According to DFT (PBEsol), Pb₂SnSiCGe₃ in Amm2 has a volume of 24.5 Å³ per atom. At the PET-OMAD-S (machine-learned potential) level, WGeSi (100) in I4mm (8.1 Å film) shows a surface energy of 2.43 J/m².